formula & space group & case & theory & remark & result \\
\hline
AlCuCo & P3m1 & - & r2SCAN & - & density of states within about 0.2 eV of the Fermi level 0.397 states/eV per atom; mean Fermi velocity 4.770 10⁵ m/s; spin polarisation near the Fermi level -8.78 %; largest spin moment on one atom 1.480 μB \\
Ni$_{2}$CoGe$_{6}$ & I4/mmm & at the lattice parameters of CoNi$_{2}$Si$_{6}$ & PBEsol & - & density of states within about 0.2 eV of the Fermi level 0.217 states/eV per atom \\
SnAgNi$_{2}$ & Fm$\bar{3}$m & - & PBE & - & density of states within about 0.2 eV of the Fermi level 0.582 states/eV per atom; mean Fermi velocity 6.060 10⁵ m/s; Drude plasma energy (mean over directions) 6.401 eV; resistivity times mean free path, ρλ (mean over directions) 7.695 10⁻¹⁶ Ω m² \\
NiTaSi$_{2}$ & I4/mmm & - & SCAN & - & density of states within about 0.2 eV of the Fermi level 0.688 states/eV per atom; mean Fermi velocity 3.233 10⁵ m/s \\
AgCuSn2 & P-3m1 & - & PBEsol & - & density of states within about 0.2 eV of the Fermi level 0.360 states/eV per atom; mean Fermi velocity 10.24 10⁵ m/s \\
SnNiCuIn & Pmn2$_{1}$ & at the lattice parameters of AgCuNiSn & PBEsol & - & density of states within about 0.2 eV of the Fermi level 0.380 states/eV per atom \\
GaVLi$_{2}$O$_{4}$ & P2/m & at the lattice parameters of Li$_{2}$VAlO$_{4}$ & PBE & - & density of states within about 0.2 eV of the Fermi level 0.316 states/eV per atom; spin polarisation near the Fermi level 99.98 %; largest spin moment on one atom 1.791 μB \\
OsSi & Pm-3m & - & r2SCAN & doubtful & density of states within about 0.2 eV of the Fermi level 0.129 states/eV per atom \\
CrWO$_{6}$ & P4/mmm & - & PBE & - & density of states within about 0.2 eV of the Fermi level 0.447 states/eV per atom \\
Al$_{2}$CuNi & P4/mmm & - & LDA & - & density of states within about 0.2 eV of the Fermi level 0.225 states/eV per atom; mean Fermi velocity 9.479 10⁵ m/s \\
Co2Pd4Ge2Si & Pm & on the lattice of Pt2Pd4Ge2Si & PBEsol & - & density of states within about 0.2 eV of the Fermi level 0.683 states/eV per atom; spin polarisation near the Fermi level -54.68 %; largest spin moment on one atom 1.218 μB \\
Nb & Im$\bar{3}$m & - & PBEsol+SOC & - & density of states within about 0.2 eV of the Fermi level 1.535 states/eV per atom; mean Fermi velocity 5.528 10⁵ m/s \\